DFT results

formula & space group & case & method & result \\
\hline
PdAu & R-3m & (10-10) biaxial strain, ε = +1.2% & DFT-PBEsol & lattice constant a 2.798 Å; unit-cell edge length c 13.88 Å; calculated density 15.86 g/cm3; average nearest-neighbor distance ⟨d_NN⟩ 2.798 Å; minimum first-shell distance around Pd 2.798 Å; maximum first-shell Pd–neighbour separation r_max 2.854 Å \\
lanthanum yttrium oxide & P-3m1 & (0001) biaxial strain, ε = +1.6% & DFT (LDA) & lattice constant a 3.812 Å; unit-cell edge length c 11.43 Å; calculated density 6.370 g/cm3; average nearest-neighbor distance ⟨d_NN⟩ 2.316 Å; minimum first-shell distance around La 2.305 Å; maximum first-shell La–neighbour separation r_max 2.642 Å \\